{"compound": "Cr4Zn2CN", "space_group": "P-3m1", "method": "DFT-r2SCAN", "remark": "doubtful: the cells may be in different spin or electronic states, so their differences needn't come from the stated change", "C44 [GPa]": 123.4}
{"compound": "trigonal Al6CuAgPt2", "space_group": "P3m1", "method": "MACE-MPA-0 (machine-learned potential)", "C44 [GPa]": 46.13, "Hill-averaged Poisson ratio": 0.318, "longitudinal acoustic velocity (polycrystalline average) [km/s]": 4.878, "transverse elastic wave velocity in the polycrystal [km/s]": 2.520, "Θ_D (elastic) [K]": 331.5}
{"compound": "rhombohedral MoLu6O12", "space_group": "R-3", "system": "same cell size and shape as Sc6MoO12", "method": "PET-OMAD-S (machine-learned potential)", "C44 [GPa]": 58.27, "Hill-averaged Poisson ratio": 0.359, "longitudinal acoustic velocity (polycrystalline average) [km/s]": 5.285, "transverse elastic wave velocity in the polycrystal [km/s]": 2.477, "Θ_D (elastic) [K]": 371.6}
{"compound": "trigonal CuCo", "space_group": "P-3m1", "method": "DFT-r2SCAN", "C44 [GPa]": 10.13, "maximum spin magnetic moment on a single atom [μ_B]": 2.015}
{"compound": "rhombohedral Ni3Pd3Co", "space_group": "R3m", "method": "SevenNet-0 (machine-learned potential)", "C44 [GPa]": 42.57, "Hill-averaged Poisson ratio": 0.363, "longitudinal acoustic velocity (polycrystalline average) [km/s]": 4.956, "transverse elastic wave velocity in the polycrystal [km/s]": 2.297, "Θ_D (elastic) [K]": 327.7}
{"compound": "rhombohedral Hg2Mg5Se3Te4", "space_group": "R3m", "method": "PET-OMat-S+D3(BJ) (machine-learned potential)", "C44 [GPa]": 11.05, "Hill-averaged Poisson ratio": 0.359, "longitudinal acoustic velocity (polycrystalline average) [km/s]": 3.445, "transverse elastic wave velocity in the polycrystal [km/s]": 1.615, "Θ_D (elastic) [K]": 173.3}
{"compound": "tetragonal AlAg3Pd4", "space_group": "I4/mmm", "method": "MACE-MPA-0 (machine-learned potential)", "C44 [GPa]": 66.08, "Hill-averaged Poisson ratio": 0.358, "longitudinal acoustic velocity (polycrystalline average) [km/s]": 4.164, "transverse elastic wave velocity in the polycrystal [km/s]": 1.956, "Θ_D (elastic) [K]": 259.4}
{"compound": "tetragonal Hg4CdSe5", "space_group": "I-4", "method": "DFT-r2SCAN", "C44 [GPa]": 21.15, "Hill-averaged Poisson ratio": 0.374, "longitudinal acoustic velocity (polycrystalline average) [km/s]": 3.057, "transverse elastic wave velocity in the polycrystal [km/s]": 1.371, "Θ_D (elastic) [K]": 149.0}